The neutral point defect V_Mn (8-fold site) in Ti2WMn3 intermetallic (space group P4/mmm) (calculated in a cell of 24 atoms) was studied in PBEsol, where its density of states within about 0.4 eV of the Fermi level equals 0.778 states/eV per atom, its net spin moment of the cell equals 0.000 μB and its largest spin moment on one atom equals 0.000 μB. Within HSE06+D3(BJ), Bi4SeS2Te3 (space group Pm) (remark: doubtful: it includes the strain energy of another functional's geometry) is found to have an energy of mixing from Bi4Se3Te3 and Bi4S3Te3 in the R3m structure of 1.399 meV/atom. Within PBEsol+D3, Li2KAsBr6 (11-20) (space group R-3) (6.7 Å thin film) is found to have a calculated smallest direct gap of 2.713 eV. hafnium germanate (100) (space group P4/nbm) (12.7 Å thin film) was studied in TASK, where its ionization potential equals 7.82 eV. Within MS-PBEl, the neutral point defect Al_La in La2Au3GaAl4 intermetallic (space group P-4m2) (30-atom host supercell, chemical potentials taken from the elemental phases) (remark: doubtful: it includes the strain energy of another functional's geometry) is found to have a defect formation energy of 3.69 eV. A (100) film of CaAu2GaAl (about 8 Å thick, with Mg for the outermost Al) was studied in HSE06, where its density of states within about 0.2 eV of the Fermi level equals 0.467 states/eV per atom. CaAu2In intermetallic (space group Fm-3m) was studied in r2SCAN, where its lattice constant a equals 6.986 Å. The point defect Nb_Zr in zirconium oxide Zr3O (space group P6322) (1 out of 18) was studied in r2SCAN, where its lattice constant a equals 5.630 Å, its lattice constant c equals 5.185 Å, its mean distance from the doped site to its 2 nearest neighbours equals 2.227 Å and its change in volume per atom equals -1.060 %. the thallium gold iodide TlAuI6 (space group C2/m) was studied in LDA (remark: doubtful: it relaxed to a cell whose proportions differ from the given one's by over 8%), where its volume equals 35.3 Å³ per atom. The (101) face of strontium cobalt antimonide SrCo2Sb2 (space group I4/mmm) (12.0 Å thin film) was studied in r2SCAN+rVV10, where its work function equals 4.74 eV. Within HSE06, the copper indium sulfide Cu2InS3 (space group Cm) is found to have a volume of 20.1 Å³ per atom. Mg substituting for Ir in NbIr3 (space group Pm-3m) (8.33% Mg) was studied in PBEsol, where its density of states within about 0.4 eV of the Fermi level equals 0.478 states/eV per atom.